First-principles data

At the MS0 level, a substitutional titanium impurity at the vanadium site (site 6 of 6) in MgV<sub>2</sub>O<sub>4</sub> (P3m1) (1-in-12 replacement) shows an average DOS within approximately ±0.4 eV of the Fermi level of 0.216 states/eV per atom, a spin polarisation in the vicinity of the Fermi level of 98.06 %, a net spin magnetic moment per cell of 23 μ_B and a largest local magnetic moment (spin contribution) of 2.037 μ_B.
According to DFT (PBEsol), a substitutional aluminum impurity at the platinum site in Cu3Au-type Pt<sub>3</sub>In (1-in-24 replacement) has an average DOS within approximately ±0.4 eV of the Fermi level of 0.551 states/eV per atom.
At the DFT (PBEsol) level, Fe<sub>3</sub>Ru<sub>5</sub>Co<sub>2</sub>Ni<sub>4</sub> (Amm2) (remark: doubtful) shows an average DOS within approximately ±0.4 eV of the Fermi level of 1.299 states/eV per atom, a spin polarisation in the vicinity of the Fermi level of -4.60 % and a largest local magnetic moment (spin contribution) of 2.226 μ_B.
According to r2SCAN+SOC, a substitutional hafnium impurity at the tantalum site (site 2 of 2) in TaSi<sub>2</sub>C<sub>3</sub> (Cm) (1-in-6 replacement) has an average DOS within approximately ±0.4 eV of the Fermi level of 0.214 states/eV per atom.
According to HSE06 hybrid DFT, Zr<sub>2</sub>NiAl<sub>8</sub> (P4/mmm) has an average DOS within approximately ±0.4 eV of the Fermi level of 0.302 states/eV per atom.
At the DFT (PBEsol) level, MgMnZn<sub>4</sub>Se<sub>6</sub> (P-6) shows an average DOS within approximately ±0.4 eV of the Fermi level of 0.056 states/eV per atom, a spin polarisation in the vicinity of the Fermi level of 73.69 % and a largest local magnetic moment (spin contribution) of 4.052 μ_B.
At the DFT (PBEsol) level, a substitutional tellurium impurity at the antimony site in FrPbSb (C2/m) (1-in-12 replacement) shows an average DOS within approximately ±0.4 eV of the Fermi level of 0.232 states/eV per atom.
At the vdW-DF2 level, In<sub>5</sub>Te<sub>6</sub> (C2/m) shows an average DOS within approximately ±0.4 eV of the Fermi level of 0.285 states/eV per atom.